compound  symmetry  method  TASK-calculated energy separation between the lowest direct gap and the fundamental gap [eV]
Ca₂SnS₄  Pmn2₁  TASK  0.28